Calculated properties

compound; case; method; remark; result
4H-carborundum; beryllium atom occupying a silicon lattice site paired with a titanium atom occupying a silicon lattice site (Be_Si–Ti_Si), 4H, q = -2, Si site with 4 C at 1.89–1.90 Å and Si site with 4 C at 1.88–1.89 Å; DFT (r2SCAN); -; "Bader partial charge q on one silicon atom lying 3.7 Å from the defect center 2.72 e; average Bader charge of 2 Si atoms 4.0 Å from the defect center 2.73 e; average Bader charge of 2 Si atoms 4.3 Å from the defect center 2.73 e"
α-cristobalite SiO2(101) with 4.9 single silanols per nm²; "reaction O-GaMe2* + Me2NNH2 → O-GaMe(NHNMe2)* + CH4 (co-reactant's ligand exchange; following O-H* + GaMe3 → O-GaMe2* + CH4; the grafted Ga is bonded to one O and one OH of the surface), 1.63 nm² cell"; HSE06-D3(BJ)//r2SCAN+rVV10 with a ωB97M-V cluster correction; r2SCAN+rVV10 missed its lab check on barriers; "reaction barrier with respect to the adsorbed initial state 1.46 eV; ΔETS (vs. separated reactants) 0.19 eV; Ea,rev (from adsorbed products) 0.97 eV"